Crystal; Space group; Method; Density of states within about 0.4 eV of the Fermi energy [states/eV per atom]; Maximum zone-centre phonon frequency ω_max of the modelled cell [1/cm]; Mixing enthalpy with respect to I4/mmm Ta2Rh2In and I4/mmm Nb2Rh2In [meV atom⁻¹]
ordered Ta1.5Nb0.5Rh2In; Amm2, no. 38; r²SCAN; 0.663; 243.1; 1.273